First-principles data

At the HSE06 level, the Ti–Mg complex (Ti_Hf–Mg_Hf) in orthorhombic HfO2 (Pca21) (most favourable atomic arrangement for each defect charge) (remark: not checked against measurements) shows a change in charged-state formation energy at EF = VBM, q = -2, hydrostatic ΔV/V = -1.5% of -30 meV, a change in charged-state formation energy at EF = VBM, q = -2, hydrostatic ΔV/V = +1.5% of -2 meV, a ΔE_form (-2% biaxial strain, (001) plane, q = -2, EF at VBM) of -242 meV, a ΔE_form (+2% biaxial strain, (001) plane, q = -2, EF at VBM) of -30 meV, a change in defect formation energy at -1% strain under uniaxial stress along [100], charge state -2, Fermi level at the VBM of -42 meV and a change in defect formation energy at +1% strain under uniaxial stress along [100], charge state -2, Fermi level at the VBM of 16 meV.
At the HSE06 level, Ag on Si's site in 3C-SiC (F-43m) (in its lowest form at each charge) (remark: not checked against measurements) shows a change in charged-state formation energy at EF = VBM, q = +1, hydrostatic ΔV/V = -1.5% of 176 meV, a change in charged-state formation energy at EF = VBM, q = +1, hydrostatic ΔV/V = +1.5% of -172 meV, a change in defect formation energy at -2% biaxial strain in the (001) plane, most favorable orientation, charge state +1, Fermi level at the VBM of 318 meV, a change in defect formation energy at +2% biaxial strain in the (001) plane, most favorable orientation, charge state +1, Fermi level at the VBM of -230 meV, a formation enthalpy change of the defect in charge state +1 with uniaxial loading along [110] to -1% strain, preferred orientation, Fermi energy at the valence-band edge of 111 meV and a formation enthalpy change of the defect in charge state +1 with uniaxial loading along [110] to +1% strain, preferred orientation, Fermi energy at the valence-band edge of -68 meV.